Calculated properties

formula, system, theory, remark, log10 of the binding constant at 25 °C
[Ru(H2O)6]³⁺(aq) + C2H2N3⁻(aq) ⇌ [Ru(C2H3N3)(OH)(H2O)4]²⁺(aq) + H2O, "ligand, in any protonation state: 1,2,4-triazole", r2SCAN-D4/SMD//B3LYP-D4 with 12 explicit outer waters, the same calculation in ωB97M-V/SMD missed its lab check; the method's mean absolute error on like measurements is 1.9 log units, 19.6